Calculated properties

Calculations on La2Pt2SiGe3 in Amm2 (+3% uniaxial strain along [001], other dimensions held) with PET-OMat-S (machine-learned potential) yield an E_strain of 8.006 meV/atom and a uniaxial stress (tension positive) of 3.954 GPa. With MACE-MPA-0 (machine-learned potential), we obtain for FePtPdNi in Pmm2, no. 25 (-2.4% equibiaxial strain in (100)) an E_strain of 14.21 meV/atom and a mean biaxial stress (tension positive) of -7.301 GPa.